A nanosheet of TaSnTe4 [P2/m, no. 10] (2 ML) was studied in DFT (PBEsol) (remark: doubtful: the k-mesh, or the interpolation on it, may be too coarse), where its density of states within about 0.2 eV of the Fermi level equals 0.311 states/eV per atom.
Within DFT (PBE), a (10-10) surface slab of Ti2Ga (approx. thickness 8 Å, Tl instead of the outermost Ga) is found to have a density of states within about 0.2 eV of the Fermi level of 1.321 states/eV per atom.
Within r2SCAN meta-GGA, a (100)-oriented surface of TiTaSi2 [Immm, no. 71] (8.9-Å-thick slab) (remark: doubtful) is found to have a density of states within about 0.2 eV of the Fermi level of 0.660 states/eV per atom.
A nanosheet of 4H-NbSe2 [P-6m2, no. 187] (layer number N = 1) was studied in DFT-LDA, where its density of states within about 0.2 eV of the Fermi level equals 0.888 states/eV per atom.
Within RPBE, a (101) film of PdPt (about 11 Å thick ({111} on the underlying cubic axes)) is found to have a density of states within about 0.2 eV of the Fermi level of 1.963 states/eV per atom.
Ga2NAs [R3m, no. 160] was studied in r2SCAN meta-GGA, where its density of states within about 0.2 eV of the Fermi level equals 0.115 states/eV per atom.
A (010)-oriented surface of Nb3AsP2 [Imm2, no. 44] (5.1-Å-thick slab) was studied in AM05, where its density of states within about 0.2 eV of the Fermi level equals 0.927 states/eV per atom.
Within DFT (PBE), Co2GaSn [P4/mmm, no. 123] is found to have a density of states within about 0.2 eV of the Fermi level of 0.433 states/eV per atom, a mean Fermi velocity of 4.690 10⁵ m/s, a spin polarisation near the Fermi level of 19.10 % and a largest spin moment on one atom of 0.736 μB.
A (110)-oriented surface of half-Heusler LuPtBi [F-43m, no. 216] (4.6-Å-thick slab) was studied in DFT-LDA (remark: doubtful), where its density of states within about 0.2 eV of the Fermi level equals 0.202 states/eV per atom.
Within r2SCAN meta-GGA, a (100)-oriented surface of Pt4Pd [C2/m, no. 12] (4.0-Å-thick slab) is found to have a density of states within about 0.2 eV of the Fermi level of 1.742 states/eV per atom.
The (110) surface of TiZrCN [P4/mmm] (4.5 Å film) was studied in r2SCAN+rVV10, where its density of states within about 0.2 eV of the Fermi level equals 0.358 states/eV per atom.
A (110)-oriented surface of ordered Hf0.5Ti0.5C [P4/mmm, no. 123] (8.9-Å-thick slab) was studied in DFT-LDA, where its density of states within about 0.2 eV of the Fermi level equals 0.179 states/eV per atom.